When a vacuum-separated ZrO2 (001) slab containing 6 cation planes and constructed from the non-centrosymmetric orthorhombic structure (space group Pca2_1) (germanium substituted for zirconium in the surface cation layer on the positive polar side, 1 per 53 Å² (1×2) cell, each cell with 2 OH⁻ added on the positive side and 2 H⁺ on the negative, polar axis along c) is calculated with LDA on r2SCAN+rVV10 geometries (remark: not checked against measurements; sensitive to the arrangement of H), the change on doping in the vacuum-level step (polarization's positive face minus polarization's negative face) is -0.09 eV.

When the cleavage of the Si–O bond in Si(OH)3-OH by aqueous HF2⁻ (1 M etchant, 3 more waters treated explicitly, associative channel) is calculated with ωB97M-V/C-PCM//B3LYP-D4 (remark: this method missed its lab check; the change with temperature is unreliable), the log10 of the Eyring rate per bond in s⁻¹ (80 °C, 1 mol/L of etchant) is 3.5.

We ran HSE06 on r2SCAN+rVV10 geometries on silicon-alloyed rutile TiO2 containing 1 Si in place of Ti per 8 formula units ((110) epilayer with -2% biaxial strain, sp. gr. C2/m) (remark: not checked against measurements; for one orientation of the dopants) and found that its calculated band gap is 3.50 eV.

We ran LC-ωPBE-D3(BJ)/SMD//B3LYP-D4 on the Si(OH)3-GeH3 + HO2⁻ reaction in aqueous solution (Si–Ge bond oxidation, SiGe cluster model) (multistep oxidation in 1 M etchant with 3 extra explicit solvent waters) (remark: this method missed its lab check; ωB97M-V's barriers for Ge and SiGe are far above those from measured etch rates) and found that its Gibbs energy barrier at 25 °C (largest rise from the reactants or any minimum reached first) is 63.8 kJ/mol and its log10 of the Eyring rate per bond in s⁻¹ (25 °C, 1 mol/L of etchant) is 1.6.

When Mg-Zr co-doped wurtzite AlN with 16.7% Mg and 16.7% Zr on the cation sites ((0001) monodomain film, in-plane biaxial strain +2%, a single quasi-random Al32Mg8Zr8N48 configuration) is calculated with r²SCAN (remark: not checked against measurements), the piezoelectric constant e33 is 2.95 C/m², the piezoelectric constant e31 is -0.59 C/m², the piezoelectric constant e15 is -0.15 C/m² and the piezoelectric constant e31,f of a clamped film is -2.43 C/m².

When the initial uptake of methoxo(methyl)bis(methylcyclopentadienyl)hafnium after the inhibitor pyridine (100 Pa; a full layer wherever it stays) on bare Cu(111) versus amorphous HfO2 with 6.7 OH per nm² (precursor at 10 Pa) is calculated with transition-state theory on rev-vdW-DF2//r2SCAN+rVV10 (no better than guessing on published processes) (remark: this method missed its lab check on sticking probabilities; first steps on ideal surfaces, not a film's selectivity; one patch of a glass that a learned potential made; the limits are for a further step that takes 1 s or no time; this approach missed its lab check on selectivity; uptake on Cu(111) may be too low; uptake on HfO2 may be too low), the lower limit of log10 of the uptake rate on Cu(111) over that on HfO2 (150 °C) is -7.8, the lower limit of log10 of the uptake rate on Cu(111) over that on HfO2 (250 °C) is -6.5, the lower limit of log10 of the uptake rate on Cu(111) over that on HfO2 (350 °C) is -5.3, the upper limit of log10 of the uptake rate on Cu(111) over that on HfO2 (150 °C) is 0.4, the upper limit of log10 of the uptake rate on Cu(111) over that on HfO2 (250 °C) is 0.2 and the upper limit of log10 of the uptake rate on Cu(111) over that on HfO2 (350 °C) is 0.3.

When the gas-phase dissociative electron attachment e⁻ + Bi(OMe)2 → Bi(OMe) + OCH3⁻ is calculated with PBE0-D3(BJ)//ωB97X-D3(BJ) (remark: not checked against measurements), the thermochemical threshold energy at 0 K is 0.69 eV.

When the Si impurity on the (110) surface of cubic Mo (Im-3m) (Si line density of one atom per 8.1 Å of ledge, unreconstructed vicinal (5 4 -1) face with ledges along [1-11] and terraces 11.5 Å across) is calculated with RPBE on rescaled PBEsol geometries (remark: not checked against measurements), the binding energy to the step (from its best terrace site to its best step site, positive if it gathers at steps) is 0.24 eV, the change in the step energy per length (on moving the Si from the terrace to the step) is -29 meV/Å, the log10 of the ratio of its best step site's occupancy to its best terrace site's (dilute Boltzmann estimate at 25 °C) is 4.1, the log10 of the ratio of its best step site's occupancy to its best terrace site's (dilute Boltzmann estimate at 200 °C) is 2.6 and the log10 of the ratio of its best step site's occupancy to its best terrace site's (dilute Boltzmann estimate at 400 °C) is 1.8.

We ran rev-vdW-DF2 on a vacancy of Mo beside O on S's site in free-standing monolayer 2H-MoS2 (remark: such values missed their lab check) and found that its transition level above valence band (-1/-2) is 1.84 eV, its transition level below conduction band (-1/-2) is -0.11 eV and its transition level relative to the vacuum level (-1/-2) is -4.32 eV.

We ran optB88-vdW//rev-vdW-DF2 on RhH(PF3)4 on Si-terminated RhSi(011) (MnP prototype, axes b < a < c) (remark: the same calculation in rev-vdW-DF2 missed its lab check on binding energies) and found that its harmonic free energy of adsorption at 10 Pa (200 °C) is 0.49 eV, its harmonic free energy of adsorption at 10 Pa (300 °C) is 0.77 eV and its harmonic free energy of adsorption at 10 Pa (400 °C) is 1.04 eV.

We ran optB88-vdW//rev-vdW-DF2 on the fragmentation of adsorbed SiBr2N(CH3)2 into N(CH3)2 and SiBr2 adspecies on Si-terminated t-MoSi2(112) (remark: not checked against measurements) and found that its reaction energy (each species adsorbed separately) is 0.12 eV.

When adsorbed CH3Cl on Ni–Si-terminated NiSi(010) (lattice constants ordered b < a < c) is calculated with detailed balance with unit sticking on rev-vdW-DF2 (remark: this method missed its lab check on binding energies), the log10 of the desorption rate constant in s⁻¹ (200 °C) is 11.4, the log10 of the desorption rate constant in s⁻¹ (300 °C) is 12.0 and the log10 of the desorption rate constant in s⁻¹ (400 °C) is 12.3.

We ran r²SCAN on the 30° basal-plane Shockley partial in hexagonal SiC (P6_3mc) (4H polytype, Burgers vector 1/3⟨1-100⟩, line along ⟨11-20⟩, glide plane (0001), core structure: glide set, with its core atoms paired along the line, dipole array with cores 17 Å apart) (remark: not checked against measurements) and found that its core energy (core radius b, mean of the C and Si cores) is 0.406 eV/Å, its line energy (core, elastic and stacking fault parts, mean of the C and Si cores) is 1.017 eV/Å, its prelogarithmic elastic factor is 0.316 eV/Å and its excess volume per unit length (mean of the C and Si cores) is 1.2 Å³/Å.

We ran RPBE on r2SCAN geometries on Pt impurity in hexagonal Ti5Si3 (P6_3/mcm) (chemical potentials bounded by the elemental phases or spontaneous vacancy formation, competing compounds not considered) (remark: the same calculation in r2SCAN missed its lab check; a lower electronic state may exist; this route is in doubt) and found that its equilibrium activation energy of diffusion by Ti vacancies, from its most stable site (Ti-rich) is 6.78 eV and its equilibrium activation energy of diffusion by Ti vacancies, from its most stable site (Si-rich) is 3.65 eV.

When an O atom (bonded to 4 In; 2.65 Å from the defect) at an O vacancy holding one H (charge -1; as H on metal; the missing O was bonded to 2 In and 1 Zn; nearest metals Zn at 1.4 Å, Ga at 1.5 Å, In at 2.4 Å, Zn at 2.9 Å and Zn at 3.5 Å) in InGaZnO4 quenched into the amorphous state at 3 K ps⁻¹ is calculated with HSE06 on r2SCAN geometries (remark: such values missed their lab check; a learned potential made the glass; metals trap two of the electrons, and in HSE06 such forms are almost never as stable as charge +1), the quadrupole coupling C_Q of ¹⁷O is -2.41 MHz.

When tetragonal (P42/nmc) Hf0.5Zr0.5O2 with Ba on 9.38% of the cation sites and compensating vacancies on 4.69% of the O sites (stress-free, one quasi-random Zr15Hf14Ba3O61 cell) is calculated with r2SCAN+rVV10 (remark: this method missed its lab check; a more distorted form of the stress-free polar phase is lower; the tetragonal cell is distorted, and is tetragonal only on average), the energy relative to the polar Pca21 phase is -42.9 meV per formula unit.

We ran ωB97M-V/C-PCM//B3LYP-D4 on the Si–Cl cleavage step in the wet etching of SiO2 containing residual Cl by aqueous HF2⁻ (cluster model Si(OSiH3)(OH)2-Cl) (1 M etchant, 3 more waters treated explicitly, associative channel) (remark: this method missed its lab check; the change with temperature is unreliable) and found that its log10 of the Eyring rate per bond in s⁻¹ (80 °C, 1 mol/L of etchant) is 7.6.

When the 10-cation-layer brookite TiO2(001) slab in vacuum (Miller indices referred to a 9.2 × 5.4 × 5.1 Å cell, clean surface) is calculated with one-shot HSE06 on r2SCAN+rVV10 orbitals and geometries (remark: not checked against measurements; these methods wrongly put other TiO2 phases below rutile), the energy relative to the bulk rutile (P42/mnm) phase is 103.8 meV per cation and the energy of the crystal that it was cut from relative to the bulk rutile (P42/mnm) phase is -42.7 meV per cation.

When an In atom (bonded to 6 O at 2.11 to 2.32 Å) in amorphous indium gallium zinc oxide with an atomic ratio of In:Ga:Zn = 10:1:1 (defect-free, melt-quenched sample 1) is calculated with HSE06 on r2SCAN geometries (remark: such values missed their lab check, which had only other elements; a learned potential made the glass), the quadrupole coupling C_Q of ¹¹⁵In is 188 MHz.

When the reaction butanal → butanal* (bound by its C and its O) on amorphous HfO2 film surface with an areal OH density of 6.7/nm² (1.19 nm² surface unit cell, gas-phase pressure of 10 Pa) is calculated with transition-state theory on optB88-vdW//r2SCAN+rVV10 (remark: r2SCAN+rVV10 missed its lab check on sticking probabilities; one patch of a glass that a learned potential made; with estimated vibrations), the log10 of the rate constant of the reaction from the adsorbed state in s⁻¹ (250 °C) is 8.1.

When wurtzite AlN doped with 20.8% B on the cation sites (zero stress, one Al38B10N48 special quasirandom structure (SQS)) is calculated with r²SCAN, the static permittivity perpendicular to c (at fixed strain) is 8.89 and the static permittivity along c (at fixed strain) is 10.72.

When CH3CH2CH2 adsorbed on Si-terminated PtSi(011) (axes b < a < c) is calculated with r2SCAN+rVV10//rev-vdW-DF2 (remark: the same calculation in rev-vdW-DF2 missed its lab check), the formation energy (against CH4(g) and H2(g)) is 0.62 eV.

When one Ar atom in bond-switch-generated a-SiO2 of normal density (most stable location in one simulation box, center-to-nearest-atom distance in undisturbed glass: 2.89 Å, shortest contact: Ar···O 2.98 Å) is calculated with rev-vdW-DF2 on r2SCAN+rVV10 geometries (remark: not checked against measurements; the glass is a bond-switching model), the solution energy (from the free gas, negative if bound) is -0.11 eV.

When the appearance of Br⁺ from gaseous CFClBrI under electron impact (co-products: CFClI + 2 e⁻) is calculated with B2GP-PLYP-D3(BJ)//ωB97X-D3(BJ) (remark: this method's mean absolute error is over its lab check's limit), the thermochemical threshold energy at 0 K is 14.10 eV.

When the reaction [C5H7O2]* + Mo(C6H6)2 → [C5H7O2]Mo(C6H6)* + C6H6 at a full inhibitor layer of acetylacetone (enol) (bound by Hacac + NH2* → C5H7O2* + NH3; 3.4 per nm²) on amorphous Si3N4 surface with 4.3 NH2 nm⁻² and 4.3 NH nm⁻² (1.16 nm² surface unit cell) is calculated with optB88-vdW//r2SCAN+rVV10 (remark: not checked against measurements; a structure isn't fully relaxed; its edge-sharing tetrahedra may be unusually reactive; one patch of a glass that a learned potential made; the slab has a lower form), the reaction energy (from the separated reactants to the adsorbed products) is 0.30 eV and the reaction energy (from the separated reactants to the separated products) is 0.90 eV.

When an O atom (bonded to 2 Ga and 1 Zn; 2.80 Å from the defect) at an O vacancy holding one H (charge -1; as H on metal; the missing O was bonded to 1 In and 2 Ga; nearest metals Ga at 1.8 Å, Ga at 2.0 Å, Ga at 2.8 Å, In at 3.0 Å and Zn at 3.3 Å) in amorphous indium gallium zinc oxide with an atomic ratio of In:Ga:Zn = 1:3:2 is calculated with r²SCAN (remark: such values missed their lab check; a learned potential made the glass; metals trap two of the electrons, and in HSE06 such forms are almost never as stable as charge +1; includes a lasting rearrangement of the glass), the quadrupole coupling C_Q of ¹⁷O is 3.93 MHz and the field-gradient asymmetry η is 0.32.

We ran GGA-PBEsol on polar orthorhombic (Pca21) HfO2 with Sr on 3.12% of the cation sites and compensating vacancies on 1.56% of the O sites ((111) film at 0% biaxial strain, one quasi-random Hf31SrO63 cell, uniform polarization reversal with the polar and spacer layers swapping roles) (remark: not checked against measurements; another path to the same state is lower) and found that its switching barrier is 84.0 meV per formula unit.

When the reaction Ti(CH3)Cl* → Ti(CH3)* + Cl* on Si-terminated C54-TiSi2(111) is calculated with r2SCAN+rVV10//rev-vdW-DF2 (remark: this method puts whole depositions too far uphill), the reaction energy (each species adsorbed separately) is 0.61 eV.

When niobium at the indium position (Nb_In) in c-In2O3 (In position of site symmetry C2, defect charge +2, defect density 1E20/cm³, electron-phonon scattering not included) is calculated with r2SCAN + T-matrix and Boltzmann transport (remark: this method missed its lab check on dopants that give free carriers), the lattice thermal conductivity at 300 K (with only the defect's mass change) is 13.4 W/(m K).

When the gas-phase ion-pair formation e⁻ + Mn(iPr-amd) → Mn⁺ + iPr-amd⁻ + e⁻ (iPr-amd: N,N'-diisopropylacetamidinato) is calculated with ωB97M-V//ωB97X-D3(BJ) (remark: not checked against measurements), the thermochemical threshold energy at 0 K is 8.21 eV.

When the aqueous-phase hydrolysis of the Sn-O linkage by water in the Sn(OH)2F-OSn(OH)3 cluster representing SnO2 (pure-water hydrolysis, 3 explicit water molecules added) is calculated with PBE0-D3(BJ)/SMD//B3LYP-D4 (remark: this method missed its lab check; the change with temperature is unreliable; the metal has fewer neighbors than in many solids, so may react far more easily than its film; the metal may hold too few waters; ωB97M-V's barriers on metals are below measured ones; forms with a further bridge, which can be much lower, were left out), the log10 of the Eyring rate per bond in s⁻¹ (80 °C, in pure water) is 7.0 and the log10 of the Eyring rate per bond in s⁻¹ (160 °C, in pure water) is 8.0.

When an In atom (neighbours O at 2.05, 2.06, 2.13, 2.14 and 2.20 Å; nearest metal In at 3.20 Å; 2.44 Å from the defect) at interstitial H (charge +1; as a hydroxyl; nearest metals Ga at 2.3 Å, In at 2.4 Å, Ga at 2.5 Å, Ga at 2.8 Å and In at 3.0 Å) in amorphous indium gallium zinc oxide with an atomic ratio of In:Ga:Zn = 2:1:1 is calculated with LAK ΔSCF on r2SCAN geometries (remark: not checked against measurements; a learned potential made the glass; without the cell's charged background, about 0.2 eV higher per unit of positive charge), the core-level In 3d binding-energy shift (relative to its element's mean in the defect-free film) is -0.11 eV.